Calculated properties

formula & symmetry & method & remark & result & measured \\
\hline
LiSrN & Pnma & r2SCANh & - & calculated band-gap energy 1.71 eV & - \\
BiVO4 & Cmc21 & PBE & - & enthalpy of formation -1.85 eV/atom & - \\
CuBr$_{2}$ & C2/m & r2SCAN & - & G 7 GPa; tensile modulus 19 GPa & - \\
Ti$_{3}$SnB$_{4}$ & P$\bar{6}$m2 & r2SCAN & - & V/N 11.2 A^3/atom & - \\
KBBF (KBe2(BO3)F2) & R32 & PBEsol, harmonic & - & PBEsol frequency of the lowest zone-center optical mode (imaginary given as negative) 77 cm-1; ω$_{max}$(Γ) (PBEsol, no NAC) 1301 cm-1; lowest cell-doubling zone-boundary phonon frequency from PBEsol (imaginary frequencies given as negative) 49 cm-1; PBEsol frequency of the most unstable phonon mode (negative, or 0 if no mode is unstable) 0 cm-1; maximum lattice vibrational frequency at the PBEsol level 1406 cm-1; average phonon frequency (PBEsol) 514 cm-1 & - \\
LiHf2Mo & Fm-3m & r2SCAN & - & density 10.64 g/cm³; ΔE vs. competing phases 143 meV atom⁻¹; E$_{coh}$ per atom 4.90 eV/atom; density of states at the Fermi level 0.63 per eV per atom & - \\
ScCo$_{4}$Cu & F$\bar{4}$3m & r2SCAN & - & density 7.51 g/cm³; E$_{coh}$ per atom 4.55 eV/atom; density of states at the Fermi level 0.736 per eV per atom & - \\
Ba2LaTaO6 & P21 & HSE06 & - & calculated band-gap energy 5.51 eV & - \\
CaLa$_{4}$Te$_{7}$ & P$\bar{3}$m1 & r2SCAN+rVV10 & - & V/N 38.4 A^3/atom & - \\
FeCoSi & Pnma & r2SCAN & - & bulk modulus B$_{0}$ 199 GPa & - \\
NaAu$_{3}$Te$_{2}$ & P$\bar{3}$m1 & HSEsol & - & net magnetic moment μ 0.00 Bohr magnetons per atom & - \\
Li$_{4}$(N$_{3}$)Cl$_{3}$ & C2/m & r2SCAN & - & net magnetic moment μ 0.00 Bohr magnetons per atom & - \\
MgMnFeO$_{4}$ & Imma & r2SCAN+U & - & V/N 10.8 A^3/atom & - \\
NaRh2H6 & Fm-3m & r2SCAN & - & enthalpy of formation -0.11 eV/atom & - \\
L21 Pd$_{2}$MnAl & - & r2SCAN & the magnetic order is undecided & largest local moment 4.07 μB; magnetic polarization J 0.88 T; modulus of the electron spin polarization P(E$_{F}$) 19 %; energy change from FM to the most stable non-FM ordering 1 meV per magnetic atom & Pd2MnAl (cubic, Pm-3m): ordered moment = 4.4 μB (for Mn, 4.2 K) \\
IrSeI & Pmmn & r2SCAN+rVV10 & - & V/N 26.4 A^3/atom & - \\